Calculations on orthorhombic GaNaK₂P₂ [Ibam] with r2SCAN+rVV10 yield a splitting of the top two valence bands of 0.02 eV.
With r²SCAN, we obtain for orthorhombic Mg₂AgF₅ [Cmcm] a splitting of the top two valence bands of 0.00 eV.
Calculations on triclinic C₉H₁₆N₂O₃ [P1̄] with r2SCAN+rVV10 yield a splitting of the top two valence bands of 0.28 eV.
Calculations on Li2ZrI6 [R-3] with r2SCAN+rVV10 yield a splitting of the top two valence bands of 0.00 eV.
Calculations on rhombohedral In₂BiCsBr₆ [R3] with r2SCAN+rVV10 yield a splitting of the top two valence bands of 1.40 eV.
Calculations on trigonal SnTmCsCl₆ [P312] with r2SCAN+rVV10 yield a splitting of the top two valence bands of 1.51 eV.
Calculations on monoclinic MgCu₂Se₂ [P2₁] with r²SCAN yield a splitting of the top two valence bands of 0.73 eV.
With r²SCAN, we obtain for Bi4Ta2O11 [P-1] a splitting of the top two valence bands of 0.01 eV.
With r²SCAN, we obtain for orthorhombic NdRbF₄ [Pnma] a splitting of the top two valence bands of 0.00 eV.
Calculations on Hg2SBrCl [C2/m] with r2SCAN+rVV10 yield a splitting of the top two valence bands of 0.00 eV.
Calculations on LiGaH3 [P21/c] with r²SCAN yield a splitting of the top two valence bands of 0.33 eV.
Calculations on tetragonal ZnCdGe₂P₄ [I4̄] with r²SCAN yield a splitting of the top two valence bands of 0.01 eV.
Calculations on tetragonal Zr₂La₂O₅Te₂ [I4/mmm] with r2SCAN+rVV10 yield a splitting of the top two valence bands of 0.00 eV.
Calculations on rhombohedral Ga₂MgTe₄ [R3̄m] with r2SCAN+rVV10 yield a splitting of the top two valence bands of 0.00 eV.
Calculations on C9H10ClNO5S [P-1] with r2SCAN+rVV10 yield a splitting of the top two valence bands of 0.02 eV.
With r²SCAN, we obtain for trigonal Na₃BrCl₂ [P3̄m1] a splitting of the top two valence bands of 0.00 eV.
Calculations on trigonal CdTmKBr₆ [P3̄1c] with r2SCAN+rVV10 yield a splitting of the top two valence bands of 0.00 eV.
With r²SCAN, we obtain for LiNbO3-type TiZnO₃ a splitting of the top two valence bands of 0.00 eV.
Calculations on tetragonal ZnCd₂MgTe₄ [I4̄] with r2SCAN+rVV10 yield a splitting of the top two valence bands of 0.00 eV.
With r²SCAN, we obtain for monoclinic Pr₃GeO₉P [P2₁/c] a splitting of the top two valence bands of 0.00 eV.
Calculations on orthorhombic Nd₃Ba₃NaSi₆O₂₀ [Ama2] with r²SCAN yield a splitting of the top two valence bands of 0.00 eV.
With r2SCAN+rVV10, we obtain for tetragonal Rb₂Cs₂OCl₂ [I4/mmm] a splitting of the top two valence bands of 0.00 eV.
Calculations on orthorhombic TlHCO₂ [Pnna] with r²SCAN yield a splitting of the top two valence bands of 0.21 eV.
With r2SCAN+rVV10, we obtain for Li2TlScCl6 [R-3] a splitting of the top two valence bands of 0.45 eV.
With r2SCAN+rVV10, we obtain for monoclinic P₄S₆ [P2₁/m] a splitting of the top two valence bands of 0.00 eV.
With r2SCAN+rVV10, we obtain for triclinic C₂₀H₂₂B₂N₂O₁₄ [P1̄] a splitting of the top two valence bands of 0.04 eV.
With r²SCAN, we obtain for monoclinic Tm₂HoDyN₄ [P2/m] a splitting of the top two valence bands of 0.00 eV.
Calculations on Na3ErTm2S6 [C2/m] with r²SCAN yield a splitting of the top two valence bands of 0.00 eV.
Calculations on W3Se2S4 [P3m1] with r2SCAN+rVV10 yield a splitting of the top two valence bands of 0.15 eV.
Calculations on orthorhombic U₇K₂O₂₂ [Pbam] with r²SCAN yield a splitting of the top two valence bands of 0.00 eV.
With r2SCAN+rVV10, we obtain for orthorhombic InF [Aem2] a splitting of the top two valence bands of 0.14 eV.
With r2SCAN+rVV10, we obtain for monoclinic Rb₆O₂Se [C2/m] a splitting of the top two valence bands of 0.00 eV.